formula & symmetry & case & functional & result \\
\hline
Mo$_3$N$_2$(10$\bar{1}$1) slab & R$\bar{3}$m & 7.3 Å thick film & r²SCAN & work function 4.5 eV \\
SrRaBr$_4$ & R$\bar{3}$m & Bi-on-Sr substitution (BiSr), substituted fraction x = 1/4 & rSCAN & calculated widest gap near the Fermi level 2.463 eV; calculated gap between filled and empty levels 0.000 eV \\
L10 AuCu & P4/mmm & - & HSE & density of states within about 0.4 eV of the Fermi level 0.197 states/eV per atom \\
Au$_3$Cr & I4/mmm & neutral vacant Au site (VAu) (site 2 of 2), 32-site supercell, μ_Au at the Au-rich limit & MACE-MPA-0 (machine-learned potential) & formation energy 0.9 eV \\